Computed values

With r²SCAN, we obtain for trigonal CaGe₂S₂ in P3̄m1, No. 164 a bulk modulus of 56 GPa.

With r²SCAN+rVV10, we obtain for tetragonal Ba₅Bi₂O₂ in P4/mmm, No. 123 a bulk modulus of 40 GPa.